First-principles data

At the DFT (PBEsol) level, the (100) surface plane of Nb4Au (space group C2/m) (film thickness 20.2 Å) shows a surface energy of 3.30 J/m².

According to r²SCAN+SOC, the (311) surface plane of platinum (film thickness 9.5 Å) has a surface energy of 2.02 J/m². Experiment gives Pt (Fm-3m) a mean surface energy of 2.28 J/m² (solid at melting point).

According to r²SCAN+rVV10, the (010) surface plane of CsCo3O6 (space group C2/m) (film thickness 8.4 Å) (remark: doubtful: it includes the strain energy of another functional's geometry) has a surface energy of 1.17 J/m².

According to DFT-LDA, the (100) surface plane of Ba2CdSb2 (space group Cmc21) (film thickness 4.9 Å) (remark: doubtful: it includes the strain energy of another functional's geometry) has a surface energy of 0.60 J/m².

At the DFT (PBEsol) level, the (11-20) surface plane of MgScS2 (space group R-3m) (film thickness 7.2 Å) shows a surface energy of 1.10 J/m².

According to DFT (PBEsol), the (001) surface of CaPtGa2 (space group Cmcm) (6.9 Å film) has a surface energy of 1.18 J/m².

At the rev-vdW-DF2 level, the (100) surface plane of Cu2HfS3 (space group P21/m) (film thickness 18.1 Å) (remark: doubtful: it includes the strain energy of another functional's geometry) shows a surface energy of 0.43 J/m².

At the r2SCAN meta-GGA level, the (010) surface of TiCoNi4Al4 (space group Cm) (8.1 Å film) shows a surface energy of 1.86 J/m².